Simulation summary

Crystal & Space group & System & Theory & Result & experimental value \\
\hline
Fe4RuPd & #67 & - & GGA-PBE & density of states within about 0.4 eV of the Fermi level 0.983 states/eV per atom; spin polarisation near the Fermi level -15.41 %; largest spin moment on one atom 2.741 μB & - \\
alpha-aluminum trihydride & - & -1% [0001] uniaxial strain & GGA-PBE & lattice constant c 11.71 Å; density 1.463 g/cm³; mean distance to the nearest neighbour 1.720 Å; shortest distance from Al to its first shell of neighbours 1.720 Å; longest distance from Al to its first shell of neighbours 1.720 Å; mean transverse strain 0.290 % & unstrained AlH3 (α, R-3c): a = 4.449, c = 11.804 Å, density = 1.477 g/cm³ \\